Computed values

| Formula | System | Theory | Remark | Result |
|---|---|---|---|---|
| non-crystalline SiO2 with 4.1 surface OH groups per square nanometer | reaction O-H* + MoCl5 → O-MoCl4* + HCl, supercell area of 1.45 nm² | HSE06-D3(BJ)//r2SCAN+rVV10 | not checked against measurements; one patch of a glass that a learned potential made; the slab has a lower form | ΔE_r for forming the adsorbed products from the non-interacting reactants -0.71 eV; ΔE_r for non-interacting reactants going to non-interacting products -0.35 eV; overall energy change from isolated reactants to isolated products (with annealing of the surface) -0.62 eV; energy required to desorb the gaseous product 0.37 eV |
| formation of ScCl2 and SiCl4 from ScCl3 and SiCl3 via gas-phase abstraction | - | PBE0-D3(BJ)//ωB97X-D3(BJ) | the same calculation in ωB97M-V missed its lab check on transition metals' reaction enthalpies | ΔH_rxn at 298 K 51.7 kJ mol⁻¹ |